ScRh3 in Pm-3m, (311) surface, 7.0 Å film by vdW-DF2 => density of states N(E) averaged over approximately E_F ± 0.2 eV 1.103 states/eV per atom
La2Pd6Zn in P-3m1, (10-10) surface, 9.9 Å film by r²SCAN+SOC => density of states N(E) averaged over approximately E_F ± 0.2 eV 0.342 states/eV per atom
(101)-oriented tetragonal Ca5Ag4Zn surface in No. 123, 10.7 Å slab by DFT (r2SCAN) => density of states N(E) averaged over approximately E_F ± 0.2 eV 0.628 states/eV per atom
(001)-oriented orthorhombic Au4Si surface in No. 20, 11.7 Å slab by DFT-PBEsol => density of states N(E) averaged over approximately E_F ± 0.2 eV 0.331 states/eV per atom
(010)-oriented monoclinic PdNiSn4 surface in No. 14, 3.5 Å slab by HSE03 => density of states N(E) averaged over approximately E_F ± 0.2 eV 0.607 states/eV per atom
MnCoPtAl in F-43m by DFT (r2SCAN) => density of states N(E) averaged over approximately E_F ± 0.2 eV 0.220 states/eV per atom, ⟨v_F⟩ 7.632 10⁵ m/s, spin polarization near the Fermi level 69.12 %, largest single-site spin moment (m_max) 3.620 μ_B
TiNb2Mo3 in P4/mmm by MS-B86bl => density of states N(E) averaged over approximately E_F ± 0.2 eV 1.103 states/eV per atom
Sn2GeSi in P-3m1, (10-10) surface, 7.3 Å film, hydrogen-capped by DFT (r2SCAN) => density of states N(E) averaged over approximately E_F ± 0.2 eV 0.042 states/eV per atom, surface formation energy with respect to the bulk and H2 molecules 0.141 J/m2
(11-20)-oriented trigonal Ba2MgSn6 surface in No. 164, 10.4 Å slab by v2-sregTM => density of states N(E) averaged over approximately E_F ± 0.2 eV 0.428 states/eV per atom
(110)-oriented tetragonal Ti5S4 surface in No. 87, 19.7 Å slab by DFT-PBEsol => density of states N(E) averaged over approximately E_F ± 0.2 eV 0.693 states/eV per atom
(110)-oriented tetragonal AgCu5Zn4 surface in No. 123, 6.2 Å slab by GAM (remark: doubtful: the cells may differ in a second way, such as a distortion that only some of them made, so their differences needn't come from the stated change) => density of states N(E) averaged over approximately E_F ± 0.2 eV 0.326 states/eV per atom
V4WRu, slab model of the (110) surface, slab thickness of about 8 Å by hybrid DFT (HSE06) => density of states N(E) averaged over approximately E_F ± 0.2 eV 0.662 states/eV per atom
(110)-oriented tetragonal Rh4PtGa5 surface in No. 123, 6.2 Å slab by hybrid DFT (HSE06) => density of states N(E) averaged over approximately E_F ± 0.2 eV 0.361 states/eV per atom
(010)-oriented monoclinic Ca2Mn2P2N surface in No. 12, 9.2 Å slab by DFT-PBEsol => density of states N(E) averaged over approximately E_F ± 0.2 eV 0.620 states/eV per atom, spin polarization near the Fermi level 0.46 %, largest single-site spin moment (m_max) 1.446 μ_B
Ir2CoZn, slab model of the (110) surface, t ≈ 8 Å, outermost Co atoms replaced with Fe by N12 => density of states N(E) averaged over approximately E_F ± 0.2 eV 1.077 states/eV per atom, spin polarization near the Fermi level -19.59 %, largest single-site spin moment (m_max) 2.549 μ_B
(10-10)-oriented trigonal Mg3IrCu2 surface in No. 164, 3.8 Å slab by hybrid DFT (HSE06) (remark: doubtful) => density of states N(E) averaged over approximately E_F ± 0.2 eV 0.228 states/eV per atom
Sc4GeS3 in I4/mmm, (100) surface, 5.2 Å film by DFT (r2SCAN) (remark: doubtful) => density of states N(E) averaged over approximately E_F ± 0.2 eV 0.422 states/eV per atom
(010)-oriented orthorhombic Ta3W2Mo surface in No. 65, 6.8 Å slab by AM05 => density of states N(E) averaged over approximately E_F ± 0.2 eV 1.004 states/eV per atom
tetragonal Sc2CuGa2 in No. 127 by MS1 => density of states N(E) averaged over approximately E_F ± 0.2 eV 0.597 states/eV per atom
(110)-oriented tetragonal TaMo2 surface in No. 123, 9.0 Å slab by DFT-PBEsol (remark: doubtful) => density of states N(E) averaged over approximately E_F ± 0.2 eV 0.762 states/eV per atom
(10-10)-oriented hexagonal Hf6GaBi2 surface in No. 189, 6.6 Å slab by DFT (r2SCAN) => density of states N(E) averaged over approximately E_F ± 0.2 eV 0.935 states/eV per atom
(110)-oriented Heusler ZrNi2Ga surface in No. 225, 8.5 Å slab by DFT (r2SCAN) => density of states N(E) averaged over approximately E_F ± 0.2 eV 0.560 states/eV per atom
BaAg2Ge2, slab model of the (100) surface, t ≈ 9 Å, outermost Ag atoms replaced with Cd by hybrid DFT (HSE06) (remark: doubtful) => density of states N(E) averaged over approximately E_F ± 0.2 eV 0.422 states/eV per atom
L12 Pt3Ag by r²SCAN+SOC => density of states N(E) averaged over approximately E_F ± 0.2 eV 0.933 states/eV per atom
orthorhombic Ag2ClF2 in No. 70 by DFT (LDA) => density of states N(E) averaged over approximately E_F ± 0.2 eV 0.641 states/eV per atom
Nb8Fe in Fmmm, (010) surface, 9.7 Å film by DFT-PBEsol => density of states N(E) averaged over approximately E_F ± 0.2 eV 1.036 states/eV per atom
Sc2NiAs, slab model of the (010) surface, with a thickness of about 9 Å, orientation given in the ordered crystal's own axes by DFT (r2SCAN) (remark: doubtful: the cells may be in different spin or electronic states, so their differences needn't come from the stated change) => density of states N(E) averaged over approximately E_F ± 0.2 eV 0.820 states/eV per atom
(001)-oriented orthorhombic VCr3 surface in No. 63, 8.1 Å slab by hybrid DFT (HSE06) => density of states N(E) averaged over approximately E_F ± 0.2 eV 0.684 states/eV per atom
Rh2Pt in I4/mmm, (101) surface, 10.5 Å film by v2-sregTM => density of states N(E) averaged over approximately E_F ± 0.2 eV 1.587 states/eV per atom
(110)-oriented tetragonal Ru2NiCu surface in No. 123, 5.4 Å slab by DFT-PBEsol => density of states N(E) averaged over approximately E_F ± 0.2 eV 1.599 states/eV per atom
(10-10)-oriented hexagonal TiRhP surface in No. 189, 16.2 Å slab by DFT (r2SCAN) => density of states N(E) averaged over approximately E_F ± 0.2 eV 0.764 states/eV per atom
Mn2Al in I4/mmm by TM => density of states N(E) averaged over approximately E_F ± 0.2 eV 0.937 states/eV per atom, ⟨v_F⟩ 2.140 10⁵ m/s